crystal & case & method & remark & result \\
\hline
bare (111)-oriented rhodium surface & C atom (bonded to O and 3 C) of intact adsorbed tBuOH, coverage 1.01 per nm² & PBEsol ΔSCF on r2SCAN+rVV10 geometries & its lab check passed, but had no case like this & binding energy of the C 1s photoemission line (zero at the Fermi level, calibrated using one measured line) 286.62 eV \\
bare Ir(111) & C atom (bonded to H, 2 C and Co; C-C 1.50 to 1.51 Å, C-Co 2.02 Å) of intact adsorbed CoCp2, coverage 0.98 per nm² & RPBE ΔSCF on r2SCAN+rVV10 geometries & its lab check passed, but had no case like this; partly dissociated, with a bond stretched by over 18%; may be in another magnetic state & binding energy of the C 1s photoemission line (zero at the Fermi level, calibrated using one measured line) 283.43 eV \\
hydroxylated α-cristobalite SiO$_2$(101) (single silanols, 4.9 OH/nm²) & C atom (in a molecule with no bond to the surface; bonded to 3 H and Si) of intact adsorbed SiMe(OMe)3, coverage 0.61 per nm² & HSE06 ΔSCF on r2SCAN+rVV10 geometries & its lab check passed, but had no case like this & BE(C 1s) relative to E$_{vac}$ of the surface prior to adsorption (single-line experimental calibration) 290.91 eV \\
ZnO(0001) (wurtzite, hydroxylated, 5.6 bridging OH/nm²) & C atom (bonded to H, O and 2 C) of intact adsorbed iPrOH, coverage 0.92 per nm² & HSE06 ΔSCF on r2SCAN+rVV10 geometries & the slab has an unscreened polarization field; the slab's own field lowers the top's lines by roughly 0.2 eV against the substrate's; at best metastable, as a reacted form is lower; a bond of the surface opens & BE(C 1s) relative to E$_{vac}$ of the surface prior to adsorption (single-line experimental calibration) 290.17 eV \\
Si0.5Ge0.5(100)-(2×1), with one H on each dimer atom & C atom (in C5H5Mg; bonded to H, 2 C and Mg; one of 5 alike) of the adsorbed product of the step Si-H* + MgCp2 → Si-Mg(C5H5)* + CpH, coverage 0.82 per nm² & HSE06 ΔSCF on r2SCAN+rVV10 geometries & its lab check passed, but had no case like this; one random arrangement of the alloy; the product may have lower forms & BE(C 1s) relative to E$_{vac}$ of the surface prior to adsorption (single-line experimental calibration) 289.49 eV \\
pristine TiN(100) & C atom (in C4H10AlO; bonded to 3 H and C; one of 2 alike) of the adsorbed product of the step AlMe2(OiPr) → AlMe(OiPr)* + Me*, coverage 0.86 per nm² & r2SCAN ΔSCF on r2SCAN+rVV10 geometries & its lab check passed, but had no case like this; the program warned about the relaxation's electronic state; the product may have lower forms; the hole is probably overscreened in this small cell; a charge-transfer final state, so the main line may lie higher & binding energy of the C 1s photoemission line (zero at the Fermi level, calibrated using one measured line) 286.41 eV \\
β-Si$_3$N$_4$ (0001) surface without adsorbates & C atom (in C5H5; bonded to H and 2 C; one of 4 alike) of reacted MgCp2 (split into C5H5Mg (on N and Si) and C5H5 (on Si)), coverage 0.67 per nm² & PBEsol ΔSCF on r2SCAN+rVV10 geometries & its lab check passed, but had no case like this; the surface is metastable, as it has a lower form; other products may be lower & BE(C 1s) relative to E$_{vac}$ of the surface prior to adsorption (single-line experimental calibration) 289.65 eV \\
bare θ-TaN(0001), ending in Ta & C atom (in C4H12NSi; bonded to 3 H and Si) of reacted SiMe3(NMe2) (split into C4H12NSi (on Ta), CH2 (on Ta) and H (on Ta)), coverage 1.12 per nm² & r2SCAN ΔSCF on r2SCAN+rVV10 geometries & its lab check passed, but had no case like this; the surface is metastable, as it has a lower form; other products may be lower & binding energy of the C 1s photoemission line (zero at the Fermi level, calibrated using one measured line) 284.03 eV \\
clean monoclinic ZrO$_2$($\bar{1}$11) slab & C atom (bonded to 3 H and N; one of 4 alike) of intact adsorbed Zr(NEtMe)4, coverage 0.75 per nm² & PBEsol ΔSCF on r2SCAN+rVV10 geometries & its lab check passed, but had no case like this & BE(C 1s) relative to E$_{vac}$ of the surface prior to adsorption (single-line experimental calibration) 290.09 eV \\
bare (110)-oriented tungsten surface & C atom (bonded to 2 H and 2 C, and to W of the surface) of intact adsorbed tricarbonyl(1,3-cyclohexadiene)ruthenium, coverage 0.88 per nm² & r2SCAN ΔSCF on r2SCAN+rVV10 geometries & its lab check passed, but had no case like this; partly dissociated, with a bond stretched by over 18% & binding energy of the C 1s photoemission line (zero at the Fermi level, calibrated using one measured line) 285.06 eV \\
aminated m-HfO$_2$(001) surface with bridging NH$_2$ and bridging OH coverages of 3.8 and 3.8 nm⁻², respectively & C atom (in C8H25N4Sn; bonded to 3 H and N; 1.8 Å above the adsorbate-free surface's top heavy atom; one of 2 alike) of reacted Sn(NMe2)4 (turned into C8H25N4Sn (with H from the slab, on Hf and N)), coverage 0.95 per nm² & r2SCAN ΔSCF on r2SCAN+rVV10 geometries & its lab check passed, but had no case like this; the surface is metastable, as it has a lower form; other products may be lower & BE(C 1s) relative to E$_{vac}$ of the surface prior to adsorption (single-line experimental calibration) 290.43 eV \\
Si(100)-(2×1), with one H on each dimer atom & C atom (in C5H5Mn; bonded to H, 2 C and Mn; one of 5 alike) of the adsorbed product of the step Si-H* + MnCp2 → Si-Mn(C5H5)* + CpH, coverage 0.85 per nm² & PBEsol ΔSCF on r2SCAN+rVV10 geometries & its lab check passed, but had no case like this; the product may have lower forms & BE(C 1s) relative to E$_{vac}$ of the surface prior to adsorption (single-line experimental calibration) 289.74 eV \\
clean anatase TiO$_2$(101) & C atom (in C6H14N; bonded to H, N and 2 C; C-N 1.48 Å, C-C 1.53 Å) of the adsorbed product of the step SiH3* → SiH2* + H* (earlier: SiH3(NiPr2) dissociates at its bond to NiPr2), coverage 0.86 per nm² & PBEsol ΔSCF on r2SCAN+rVV10 geometries & its lab check passed, but had no case like this; the product may have lower forms & BE(C 1s) relative to E$_{vac}$ of the surface prior to adsorption (single-line experimental calibration) 290.44 eV \\
bare Mo(110) & C atom (bonded to 3 H and C; one of 6 alike) of intact adsorbed W(NtBu)2(NMe2)2, coverage 0.65 per nm² & PBEsol ΔSCF on r2SCAN+rVV10 geometries & its lab check passed, but had no case like this; partly dissociated, with a bond stretched by over 18%; at best metastable, as a reacted form is lower & binding energy of the C 1s photoemission line (zero at the Fermi level, calibrated using one measured line) 284.42 eV \\
AlN(0001) with 3/4 ML of F (1 ML = one per top-layer Al atom) & C atom (in C2H5Zn; bonded to 3 H and C) of reacted ZnEt2 (split into C2H5Zn (on F) and C2H5 (on Al)), coverage 1.00 per nm² & PBEsol ΔSCF on r2SCAN+rVV10 geometries & its lab check passed, but had no case like this; the slab has an unscreened polarization field; the slab's own field lowers the top's lines by roughly 0.55 eV against the substrate's; other products may be lower & BE(C 1s) relative to E$_{vac}$ of the surface prior to adsorption (single-line experimental calibration) 289.55 eV \\
bare GaAs(110) & C atom (bonded to H and 2 C) of intact adsorbed hexafluoroacetylacetone (enol), coverage 0.74 per nm² & HSE06 ΔSCF on r2SCAN+rVV10 geometries & its lab check passed, but had no case like this & BE(C 1s) relative to E$_{vac}$ of the surface prior to adsorption (single-line experimental calibration) 289.03 eV \\
hydroxylated α-Al$_2$O$_3$(0001) (15.3 bridging OH/nm²) & C atom (in a molecule with no bond to the surface; bonded to 3 H and Pt; one of 3 alike) of intact adsorbed Pt(MeCp)Me3, coverage 0.73 per nm² & HSE06 ΔSCF on r2SCAN+rVV10 geometries & its lab check passed, but had no case like this & BE(C 1s) relative to E$_{vac}$ of the surface prior to adsorption (single-line experimental calibration) 288.63 eV \\
amorphous InGaZnO$_4$ surface at a coverage of 6.9 OH per nm² & C atom (bonded to 3 H and C; one of 2 alike) of intact adsorbed ZnEt2, coverage 0.43 per nm² & HSE06 ΔSCF on r2SCAN+rVV10 geometries & its lab check passed, but had no case like this; one small patch, and a learned potential made the glass; the surface is metastable, as it has a lower form & BE(C 1s) relative to E$_{vac}$ of the surface prior to adsorption (single-line experimental calibration) 289.14 eV \\
bare Ru(0001) & C atom (bonded to O and S) of intact adsorbed COS, coverage 0.99 per nm² & r2SCAN ΔSCF on r2SCAN+rVV10 geometries & its lab check passed, but had no case like this; at best metastable, as a reacted form is lower & binding energy of the C 1s photoemission line (zero at the Fermi level, calibrated using one measured line) 286.86 eV \\
bare (100)-oriented copper surface & C atom (bonded to 2 C and N, and to Cu of the surface) of intact adsorbed aniline, coverage 0.99 per nm² & r2SCAN ΔSCF on r2SCAN+rVV10 geometries & its lab check passed, but had no case like this & binding energy of the C 1s photoemission line (zero at the Fermi level, calibrated using one measured line) 285.84 eV \\
bixbyite In$_2$O$_3$ exposing an adsorbate-free (111) plane & C atom (bonded to 2 H, N and C; C-N 1.46 Å, C-C 1.53 Å; one of 3 alike) of intact adsorbed Hf(NEtMe)4, coverage 0.56 per nm² & r2SCAN ΔSCF on r2SCAN+rVV10 geometries & its lab check passed, but had no case like this & BE(C 1s) relative to E$_{vac}$ of the surface prior to adsorption (single-line experimental calibration) 290.82 eV \\
bare Co(0001) & C atom (bonded to H and 2 C; one of 5 alike) of intact adsorbed MgCp2, coverage 1.19 per nm² & r2SCAN ΔSCF on r2SCAN+rVV10 geometries & its lab check passed, but had no case like this; partly dissociated, with a bond stretched by over 18%; at best metastable, as a reacted form is lower & binding energy of the C 1s photoemission line (zero at the Fermi level, calibrated using one measured line) 284.24 eV \\
bare NiSi(010), in the setting Pnma, whose b is the shortest axis & C atom (bonded to 3 C and Ru) of intact adsorbed Ru(EtCp)2, coverage 0.44 per nm² & RPBE ΔSCF on r2SCAN+rVV10 geometries & its lab check passed, but had no case like this; the thin slab distorts; the surface is metastable, as it has a lower form; partly dissociated, with a bond stretched by over 18% & binding energy of the C 1s photoemission line (zero at the Fermi level, calibrated using one measured line) 284.74 eV \\
clean (001)-oriented C54 TiSi$_2$ surface & C atom (bonded to 4 C) of intact adsorbed dicobalt hexacarbonyl tert-butylacetylene, coverage 0.64 per nm² & RPBE ΔSCF on r2SCAN+rVV10 geometries & its lab check passed, but had no case like this; the thin slab distorts; the surface is metastable, as it has a lower form; partly dissociated, with a bond stretched by over 18%; a charge-transfer final state, so the main line may lie higher & binding energy of the C 1s photoemission line (zero at the Fermi level, calibrated using one measured line) 285.23 eV \\